Calculated properties

| crystal | system | theory | longest C-C bond length in the adsorbate [angstrom] | r_max(Co–N), adsorbate-internal bonds [angstrom] | r_max(C–N), adsorbate-internal bonds [angstrom] |
|---|---|---|---|---|---|
| Co(iPr-dad)2 adsorbed on Si-terminated CoSi2(111) precovered with 6.1 H per nm² | 1.49 nm² cell, iPr-dad: 1,4-diisopropyl-1,4-diazabutadiene | rev-vdW-DF2 | 1.53 | 1.91 | 1.47 |